Simulation summary

NaZnPS4 in I-4 by HSE06 hybrid DFT => theoretical band gap 3.47 eV
La-Ac-In compound LaAcIn in P6$_3$/mmc, hexagonal by r2SCAN meta-GGA => formation energy -0.43 eV per atom
Ru-Rh-Cu-Sn compound RuRhCuSn in F-43m, cubic by GGA-PBEsol => net magnetic moment 0.00 μB per atom
BrNbSe in P6$_3$mc, hexagonal by optB86b-vdW => density 6.27 g/cm³, energy above competing phases 17 meV/atom